Calculated properties

α-quartz SiO2 (space group P3221), Au on Si's site, charge -2, spin 1/2, about C1 symmetry, nucleus: O with 1 Si at 1.57 Å and 1 Au at 1.97 Å, 1.97 Å from the atom with the most spin, the lower in isotropic coupling's size of 2 such; DD-PBE0 on HSE06 geometries; ¹⁷O isotropic hyperfine coupling constant: -15.7 MHz; ¹⁷O anisotropic HFCC A_aniso (A∥ = A_iso + 2A_aniso): -9.19 MHz; electric quadrupole interaction constant eQV_zz/h of O-17: -4.73 MHz; N↑ − N↓ in the atom's Voronoi cell: 0.055 electrons